First-principles data

WC run on TiSiC2 [R3m] finished: harmonic average of the effective mass of holes over crystal directions = 1.375 m₀
r2SCAN+SOC run on ordered CdGe0.5Si0.5P2 [I-4] finished: harmonic average of the effective mass of holes over crystal directions = 0.267 m₀
optB88-vdW run on ordered Ga0.5Al0.5P0.75Sb0.25 [C2] finished: harmonic average of the effective mass of holes over crystal directions = 0.235 m₀
HSE06 run on ScInCaSe3 [Cmcm] (remark: doubtful) finished: harmonic average of the effective mass of holes over crystal directions = 0.957 m₀
GGA-PBEsol run on K4Na3AgO4 [I-42m] (remark: doubtful) finished: harmonic average of the effective mass of holes over crystal directions = 2.668 m₀
SOGGA run on Al5P2As3 [C2] finished: harmonic average of the effective mass of holes over crystal directions = 0.280 m₀
r²SCAN run on MgScIrSn [F-43m] finished: harmonic average of the effective mass of holes over crystal directions = 0.397 m₀
vdW-DF run on ZnIn2SnO6 [R-3] (remark: doubtful) finished: harmonic average of the effective mass of holes over crystal directions = 1.815 m₀